First-principles data

## CoLaC (space group P4_2/mmc, no. 131), element: Co, hole: whole
r²SCAN, with a whole hole results
remark: may be 1 to 2 eV off in a magnet with no gap
Co K-edge energy at the first inflection point (full core hole): 7716.5 eV
Co K-edge first-peak energy with a full core hole: 7718.2 eV
Co K-edge XANES main peak position with a full core hole: 7727.0 eV